compound	case	theory	remark	result
amorphous indium gallium zinc oxide with an atomic ratio of In:Ga:Zn = 3:1:1	O atom (neighbours Ga at 1.86 Å (which has 4 O), Ga at 1.91 Å (3 O), In at 2.07 Å (5 O); 2.64 Å from the defect) at an O vacancy holding one H (charge 0; as H on metal; the missing O was bonded to 3 In and 1 Ga; nearest metals Ga at 1.6 Å, In at 2.3 Å, In at 2.5 Å, In at 3.6 Å and Ga at 3.8 Å)	LAK on r2SCAN geometries	a learned potential made the glass; it may ionize in a larger cell; this form is never the stable one in HSE06	l = 0 component of the spin population in the atom's PAW augmentation sphere 0.014 electrons; p component of the local spin magnetization in the PAW sphere 0.056 electrons
amorphous InGaZnO4	O atom (neighbours Ga at 1.85 Å (which has 4 O), In at 2.21 Å (5 O), In at 2.28 Å (5 O), Zn at 2.40 Å (5 O); 3.46 Å from the defect) at an O vacancy holding two H (charge +1; as one H on metal and a hydroxyl; the missing O was bonded to 1 In and 2 Ga; nearest metals Ga at 2.0 Å, Ga at 2.2 Å, In at 2.3 Å, Zn at 2.9 Å and Zn at 3.0 Å)	r²SCAN	a learned potential made the glass; it may ionize in a larger cell; this form is never the stable one in HSE06	l = 0 component of the spin population in the atom's PAW augmentation sphere 0.008 electrons; p component of the local spin magnetization in the PAW sphere 0.027 electrons
amorphous indium gallium zinc oxide with an atomic ratio of In:Ga:Zn = 1:1:2	In atom (neighbours O at 2.07, 2.12, 2.16, 2.26 and 2.40 Å; nearest metal Ga at 2.85 Å; 2.25 Å from the defect) at an O vacancy (charge +1; the missing O was bonded to 1 In and 2 Ga; nearest metals Ga at 1.8 Å, In at 2.3 Å, Ga at 3.0 Å, Zn at 3.1 Å and Ga at 3.4 Å)	HSE06 on r2SCAN geometries	a learned potential made the glass; it may ionize in a larger cell; this form is never the stable one in HSE06	l = 0 component of the spin population in the atom's PAW augmentation sphere 0.043 electrons; p component of the local spin magnetization in the PAW sphere 0.027 electrons; d spin density integrated over the atom's PAW sphere 0.010 electrons
amorphous indium gallium zinc oxide with an atomic ratio of In:Ga:Zn = 3:1:2	H atom (neighbours Zn at 1.72 Å (which has 4 O), Zn at 1.89 Å (5 O); nearest O at 2.04 and 2.38 Å) with the most spin in its sphere at interstitial H (charge 0; as H on metal; nearest metals Zn at 1.7 Å, Zn at 1.9 Å, Zn at 2.7 Å, In at 3.0 Å and Zn at 3.1 Å)	LAK on r2SCAN geometries	a learned potential made the glass; the structure isn't a minimum in HSE06; this form is never the stable one in HSE06	l = 0 component of the spin population in the atom's PAW augmentation sphere 0.216 electrons
indium gallium oxide (amorphous, 1 In per 1 Ga)	In atom (neighbours O at 2.12, 2.13, 2.18, 2.19 and 2.29 Å; nearest metal Ga at 3.06 Å; 5.94 Å from the defect) at an O vacancy holding one H (charge 0; as H on metal; the missing O was bonded to 3 In; nearest metals In at 1.9 Å, In at 2.1 Å, Ga at 3.2 Å, In at 3.3 Å and In at 3.5 Å)	r²SCAN	a learned potential made the glass; it may ionize in a larger cell; this form is never the stable one in HSE06	l = 0 component of the spin population in the atom's PAW augmentation sphere 0.004 electrons; p component of the local spin magnetization in the PAW sphere 0.000 electrons; d spin density integrated over the atom's PAW sphere 0.000 electrons
indium zinc oxide (amorphous, 2 In per 1 Zn)	In atom (neighbours O at 2.09, 2.11, 2.16, 2.20 and 2.25 Å; nearest metal In at 3.20 Å; 3.62 Å from the defect) at an O vacancy holding one H (charge 0; as H on metal; the missing O was bonded to 3 In; nearest metals In at 2.0 Å, In at 2.0 Å, In at 2.7 Å, In at 3.4 Å and In at 3.5 Å)	r²SCAN	a learned potential made the glass; it may ionize in a larger cell; this form is never the stable one in HSE06	l = 0 component of the spin population in the atom's PAW augmentation sphere 0.002 electrons; p component of the local spin magnetization in the PAW sphere 0.001 electrons; d spin density integrated over the atom's PAW sphere 0.001 electrons
amorphous indium gallium zinc oxide with an atomic ratio of In:Ga:Zn = 1:1:4	Zn atom (neighbours O at 1.92, 1.93, 2.02 and 2.04 Å; nearest metal Ga at 2.88 Å; 2.36 Å from the defect) at interstitial H (charge 0; as H on metal; nearest metals Zn at 1.8 Å, Zn at 2.1 Å, Ga at 2.4 Å, Zn at 2.4 Å and Zn at 2.9 Å)	LAK on r2SCAN geometries	a learned potential made the glass; this form is never the stable one in HSE06	l = 0 component of the spin population in the atom's PAW augmentation sphere -0.003 electrons; p component of the local spin magnetization in the PAW sphere -0.003 electrons; d spin density integrated over the atom's PAW sphere 0.004 electrons
amorphous In-Ga-Zn oxide (In:Ga:Zn = 1:3:6)	Ga atom (neighbours O at 1.83, 1.90 and 1.90 Å; nearest metal Zn at 2.93 Å; 1.81 Å from the defect) with the most spin in its sphere at an O vacancy (charge +1; the missing O was bonded to 2 Ga and 1 Zn; nearest metals Ga at 1.8 Å, Zn at 2.2 Å, Ga at 2.3 Å, Zn at 3.1 Å and Ga at 3.1 Å)	HSE06 on r2SCAN geometries	a learned potential made the glass; it may ionize in a larger cell; this form is never the stable one in HSE06	l = 0 component of the spin population in the atom's PAW augmentation sphere 0.144 electrons; p component of the local spin magnetization in the PAW sphere 0.110 electrons; d spin density integrated over the atom's PAW sphere 0.005 electrons
amorphous indium gallium zinc oxide with an atomic ratio of In:Ga:Zn = 5:1:3	O atom (neighbours Zn at 1.87 Å (which has 3 O), Zn at 2.01 Å (4 O), In at 2.16 Å (5 O), In at 2.34 Å (6 O); 3.56 Å from the defect) at an O vacancy (charge +1; the missing O was bonded to 2 In, 1 Ga and 1 Zn; nearest metals Ga at 1.8 Å, Zn at 2.0 Å, In at 2.5 Å, In at 3.0 Å and Ga at 3.5 Å)	HSE06 on r2SCAN geometries	a learned potential made the glass; this form is never the stable one in HSE06	l = 0 component of the spin population in the atom's PAW augmentation sphere 0.003 electrons; p component of the local spin magnetization in the PAW sphere 0.055 electrons
amorphous In-Ga-Zn oxide (In:Ga:Zn = 1:2:1)	Zn atom (neighbours O at 1.96, 2.00 and 2.09 Å; H at 1.64 Å; nearest metal Zn at 2.81 Å; 1.64 Å from the defect) at an O vacancy holding one H (charge 0; as H on metal; the missing O was bonded to 1 In and 2 Zn; nearest metals Zn at 1.8 Å, Zn at 1.8 Å, In at 2.6 Å, Ga at 3.3 Å and Ga at 3.7 Å)	r²SCAN	a learned potential made the glass; this form is never the stable one in HSE06	l = 0 component of the spin population in the atom's PAW augmentation sphere 0.010 electrons; p component of the local spin magnetization in the PAW sphere 0.009 electrons; d spin density integrated over the atom's PAW sphere 0.002 electrons
amorphous Ga2O3	Ga atom (neighbours O at 1.83, 1.86, 1.87 and 1.87 Å; nearest metal Ga at 2.78 Å; 4.01 Å from the defect) at an O vacancy (charge +1; the missing O was bonded to 3 Ga; nearest metals Ga at 1.7 Å, Ga at 2.0 Å, Ga at 2.3 Å, Ga at 3.1 Å and Ga at 3.6 Å)	r²SCAN	a learned potential made the glass; this form is never the stable one in HSE06	l = 0 component of the spin population in the atom's PAW augmentation sphere 0.005 electrons; p component of the local spin magnetization in the PAW sphere 0.004 electrons; d spin density integrated over the atom's PAW sphere 0.000 electrons
amorphous Ga-Zn oxide (Ga:Zn = 1:5)	Zn atom (neighbours O at 1.95, 2.00, 2.05 and 2.07 Å; nearest metal Zn at 2.74 Å; 3.98 Å from the defect) at an O vacancy (charge +1; the missing O was bonded to 4 Zn; nearest metals Zn at 1.8 Å, Zn at 2.1 Å, Zn at 2.3 Å, Zn at 2.5 Å and Zn at 3.4 Å)	LAK on r2SCAN geometries	a learned potential made the glass; this form is never the stable one in HSE06	l = 0 component of the spin population in the atom's PAW augmentation sphere 0.003 electrons; p component of the local spin magnetization in the PAW sphere 0.002 electrons; d spin density integrated over the atom's PAW sphere 0.001 electrons